zinc blende aluminum monophosphide (F$\bar{4}$3m), Mg$_{i}$ center / HSE06 hybrid DFT / nearest-neighbour distance d$_{NN}$ of Mg (neighbour: P), charge +2 2.42 angstrom